W (No. 229), S$_{\mathrm{i}}$ diffusion, highest-energy TS for 3D migration, S neighbors: 6 W by r²SCAN => lower S vibrational frequency ħω normal to the jump path in a rigid host lattice 51 meV, energy ħω of the higher of the two S modes transverse to the diffusion path (frozen lattice) 79 meV